formula & space group & functional & average high-frequency dielectric constant & static refractive index n(0) averaged over directions \\
\hline
KRbCdFCl$_{3}$ & Imm2, #44 & PBEsol & 2.766 & 1.663 \\